Simulation summary

formula  space group  theory  ⟨d⟩ from the Mg site to its 7 NNs [Å]
MgO8Ta2Zr  Cm  PBE  2.301